{"formula": "PbInF7", "sg": "No. 2", "xc": "r2SCAN+rVV10", "magnetic moment [Bohr magnetons per atom]": 0.00}
{"formula": "GaHf11N12", "sg": "P-62m", "xc": "r2SCAN meta-GGA", "magnetic moment [Bohr magnetons per atom]": 0.00}
{"formula": "D03-ordered Fe3Al", "measured": "saturation moment per atom 1.3 μB", "xc": "r2SCAN meta-GGA", "magnetic moment [Bohr magnetons per atom]": 1.86}
{"formula": "Rb4CdO3", "sg": "No. 12", "xc": "r2SCAN meta-GGA", "magnetic moment [Bohr magnetons per atom]": 0.00}
{"formula": "Ni3CuAl4", "sg": "No. 229", "xc": "DFT (PBE)", "magnetic moment [Bohr magnetons per atom]": 0.00}
{"formula": "SrPbSnF6", "sg": "No. 129", "xc": "r2SCAN+rVV10", "magnetic moment [Bohr magnetons per atom]": 0.00}
{"formula": "LaYbBiTe", "sg": "No. 216", "xc": "r2SCAN+rVV10", "magnetic moment [Bohr magnetons per atom]": 0.00}
{"formula": "AuBe5-type UPt5", "xc": "r2SCAN meta-GGA", "magnetic moment [Bohr magnetons per atom]": 0.20}